## amorphous SiO₂ with a surface OH density of 4.1 nm⁻², reaction O-H* + GaMe3 → O-GaMe2* + CH4 (first ligand exchange), 1.45 nm² cell
r2SCAN+rVV10 results
remark: one patch of a glass that a learned potential made
d_Ga–O (newly formed bond, final state): 1.98 Å

## hydroxyl-covered β-Ga₂O₃(010) surface bearing 5.8 terminal and 5.8 bridging OH groups nm⁻², reaction (O)2GaEt* + H2O → (O)2Ga(OH)* + C2H6 (co-reactant's ligand exchange; following O-H* + GaEt3 → O-GaEt2* + C2H6 and then O-H* + O-GaEt2* → (O)2GaEt* + C2H6; the grafted Ga is bonded to two O and two OH of the surface), 1.37 nm² cell
r2SCAN+rVV10 results
d_Ga-O (new bond, final state): 1.83 Å
d_H-O (new bond, final state): 0.96 Å